Calculated properties

[vdW-DF2] Si(nPr)Cl3 adsorbed on bare RuO2(110), coverage 0.85 × 10¹⁴ cm⁻², molecular state (remark: at best metastable, as a reacted form is lower in r2SCAN+rVV10): shortest bond from adsorbate Cl to surface Ru = 2.73 Å
[RPBE on rescaled r²SCAN geometries] tungsten carbide (P-6m2), O at a vacancy trap on the C sublattice, O with 6 W and 8 C neighbors, including C vacancy formation, chemical potentials from gaseous O2 for O and the pure element for C (remark: not checked against measurements): solution energy (without zero-point energy) = -1.35 eV, solution energy (with zero-point energy from r2SCAN) = -1.31 eV
[PBE0-D3(BJ)//ωB97X-D3(BJ)] gas-phase dissociation Mo(tBu)Cl5 → MoCl5 + tBu (remark: not checked against measurements; the neutral has a lower form): bond dissociation energy at 0 K = 0.08 eV
[HSE06 on r²SCAN+rVV10 geometries] NaCl-type GaN with Zr on 6.25% of cation sites, compensated by 2.08% cation-site vacancies, zero external stress, random alloy modelled by one Ga44Zr3N48 SQS (remark: not checked against measurements): highest filled level relative to the wurtzite phase's (aligned at the anions) = -0.71 eV, lowest empty level relative to the wurtzite phase's (aligned at the anions) = -1.01 eV
[B2GP-PLYP-D3(BJ)//ωB97X-D3(BJ)] the gas-phase dissociation Bi(NMe2) → Bi + NMe2 (remark: not checked against measurements; a ground state's spin is unsure): bond dissociation energy at 0 K = 1.61 eV
[rev-vdW-DF2] Al(N(CH3)2)2 adsorbed on Al/Ir-terminated IrAl(110): net Bader charge on the adsorbate = 0.44 e, work function change on adsorption (one adsorbate per 1.02 nm²) = -1.29 eV, highest harmonic wavenumber of the adsorbate = 2986 cm-1
[r²SCAN-D4//PBE0-D3(BJ)] gas-phase reaction CuCp(NCMe) → CuCp + MeCN, NCMe: acetonitrile (remark: this method missed its lab check): bond dissociation enthalpy at 298 K = 188.6 kJ/mol
[CCSD(T)//ωB97X-D3(BJ)] gaseous SnI3, name: tin triiodide (remark: not checked against measurements): vertical ionization energy = 8.13 eV, adiabatic ionization energy = 7.64 eV, adiabatic electron affinity = 3.91 eV